Computed values

Calculations on Ag$_2$WO$_4$ (Fd$\bar{3}$m, No. 227) (constrained to the Na$_2$WO$_4$ lattice) with PBEsol yield a lowest ω$_{opt}$(Γ) (< 0 if imaginary) of 32.73 cm⁻¹. With PBE0@PBE, we obtain for Ge2SiN4 (Cc) (+0.75% biaxial strain in the (001) plane) a calculated E$_g$ (direct) of 4.810 eV.